First-principles data

Calculations on hexagonal W5N6 (space group P63/mcm) with r²SCAN yield an enthalpy of formation of -0.51 eV/atom.